Simulation summary

Within HSE06, Zr5VAu2 in P-4m2, #115 (remark: not the ground state) is found to have a lowest optical phonon at the zone centre (negative if imaginary) of 89.96 cm⁻¹. Ga2AlPAs2 in I-4m2 (+0.8% biaxial strain in the (001) plane) was studied in GFN1-xTB (tight binding), where its volume equals 22.8 Å³/atom. Within HSE06+D3(BJ), Hf2TiSnSe8 in C2/m, #12 is found to have a density of states within about 0.4 eV of the Fermi level of 0.096 states/eV per atom. Within r2SCAN+D3(BJ)-ATM, ordered K0.5Rb1.5BrClF2 in Amm2, #38 (remark: doubtful: it includes the strain energy of another functional's geometry) is found to have an energy of mixing from KRb3Cl4F4 and KRb3Br4F4 in the Amm2 structure of -5.994 meV/atom.